First-principles data

GaCrSe3 in Pnma / r2SCAN meta-GGA / largest altermagnetic splitting: 0.14 eV / mean altermagnetic splitting: 0.017 eV / lead of the best altermagnetic order over the best other: 1.3 meV per magnetic atom
Fe2Br5F in C2/c / r2SCAN+U+rVV10 / largest altermagnetic splitting: 0.19 eV / mean altermagnetic splitting: 0.036 eV / lead of the best altermagnetic order over the best other: 3.2 meV per magnetic atom